DFT results

bare Mo(110) slab, reaction Mo(CO)6 → Mo(CO)5* + CO* at a full inhibitor layer of trimethoxy(phenyl)silane (bound by SiPh(OMe)3 → SiC9H13O3* + ½ H2; 1.3 per nm²), less one molecule per cell,, simulation cell cross-section 1.54 nm² by rev-vdW-DF2//r2SCAN+rVV10 (remark: not checked against measurements) -> reaction energy (from the separated reactants to the adsorbed products) -5.74 eV
SiH2F2(ads) → SiH2F(ads) + F(ads) on Si-terminated tetragonal MoSi2(112) by optB88-vdW//rev-vdW-DF2 (remark: the same calculation in rev-vdW-DF2 missed its lab check) -> activation barrier from the adsorbed reactant 0.81 eV, energy of the transition state relative to the gas-phase reactant 0.51 eV